Calculated properties

With DFT-r2SCAN, we obtain for CaCuSi2 (Cmcm) an energy of formation of -0.42 eV/atom.
Calculations on Bi4BrNbO8 (Pbcn) with DFT-r2SCAN yield an energy of formation of -1.75 eV/atom.
Calculations on Ca2CoIn8 (P4/mmm) with DFT-r2SCAN yield an energy of formation of -0.29 eV/atom.
Calculations on PdPt4Zn5 (P4/mmm) with DFT-r2SCAN yield an energy of formation of -0.63 eV/atom.
With r²SCAN+U, we obtain for K3Mn2O8 (C2/m) an energy of formation of -1.55 eV/atom.
With DFT-r2SCAN, we obtain for FeMn3W2 (P6_3/mmc) an energy of formation of 0.12 eV/atom.
With DFT-r2SCAN, we obtain for Au3LaPd (P2_1/m) an energy of formation of -0.63 eV/atom.
With DFT-r2SCAN, we obtain for Ba2HfIrO6 (R-3m) an energy of formation of -2.69 eV/atom.
With r²SCAN+rVV10, we obtain for C24H28N2O6 (P-1) an energy of formation of -0.27 eV/atom.
Calculations on Au2Rb2Se3 (C2/c) with r²SCAN+rVV10 yield an energy of formation of -0.71 eV/atom.
With DFT-r2SCAN, we obtain for Ga2NiTb (Cmcm) an energy of formation of -0.70 eV/atom.
With DFT-r2SCAN, we obtain for Ag14GaSn (Amm2) an energy of formation of 0.02 eV/atom.
With r²SCAN+rVV10, we obtain for C12H15Cl2NO2S (Cc) an energy of formation of -0.21 eV/atom.
Measurements on CuZn2 (phase not stated) find a formation enthalpy of -10.413 kcal/mol. Calculations on CuZn2 (C2/m) with DFT-r2SCAN yield an energy of formation of -0.09 eV/atom.
With DFT-r2SCAN, we obtain for Ca2B5O9Cl·H2O (Cc) an energy of formation of -2.58 eV/atom.
Calculations on KLaO12P4 (P2_1) with DFT-r2SCAN yield an energy of formation of -2.67 eV/atom.
Calculations on Ca3In3PtSn2 (P-62m) with DFT-r2SCAN yield an energy of formation of -0.74 eV/atom.
Calculations on Pt2Si2Tm (I4/mmm) with DFT-r2SCAN yield an energy of formation of -1.07 eV/atom.
With DFT-r2SCAN, we obtain for Co4Si6Sr (I-42m) an energy of formation of -0.31 eV/atom.
With DFT-r2SCAN, we obtain for Al2Pd2Ti3 (R-3m) an energy of formation of -0.58 eV/atom.
With DFT-r2SCAN, we obtain for MnS5Sr2Y (Cmc2_1) an energy of formation of -1.97 eV/atom.
With DFT-r2SCAN, we obtain for Ag2Cr2PS6 (C2/m) an energy of formation of -0.55 eV/atom.
Calculations on LiCdInCl6 (P-31c) with DFT-r2SCAN yield an energy of formation of -1.51 eV/atom.
Calculations on CuScS2 (C2/m) with DFT-r2SCAN yield an energy of formation of -1.47 eV/atom.
With r²SCAN+rVV10, we obtain for PuRb2Se4Y (P2/m) an energy of formation of -1.93 eV/atom.
Calculations on CDyN2O2Y (P3m1) with DFT-r2SCAN yield an energy of formation of -2.42 eV/atom.
With DFT-r2SCAN, we obtain for Ta3VW (C2/m) an energy of formation of -0.04 eV/atom.
Calculations on Cu3PdZr4 (Cm) with DFT-r2SCAN yield an energy of formation of -0.27 eV/atom.
Calculations on KSbSe2 (P-1) with r²SCAN+rVV10 yield an energy of formation of -0.81 eV/atom.
Calculations on NaCmTiO4 (P4/nmm) with DFT-r2SCAN yield an energy of formation of -3.15 eV/atom.
With r²SCAN+U, we obtain for Ac4Cu3MnO12 (Im-3m) an energy of formation of -2.54 eV/atom.
Calculations on CuMgO4Pt (Imma) with r²SCAN+U yield an energy of formation of -1.42 eV/atom.